formula & functional & remark & log10 of the rate constant of the forward reaction in s⁻¹ at 200 °C & log10 of the rate constant of the forward reaction in s⁻¹ at 300 °C & log10 of the rate constant of the forward reaction in s⁻¹ at 400 °C & log10 k$_{b}$ (s⁻¹ per site, unit coverages) at 300 °C \\
\hline
surface reaction Al(CH$_{3}$)$_{3}$Cl_ads → Al(CH$_{3}$)$_{3}$_ads + Cl_ads on single-crystal Mo(111) & harmonic transition-state theory on optB88-vdW//rev-vdW-DF2 & the same calculation in rev-vdW-DF2 missed its lab check on barriers; no saddle, as the path falls straight to the products & 10.5 & 10.8 & 11.0 & -1.7 \\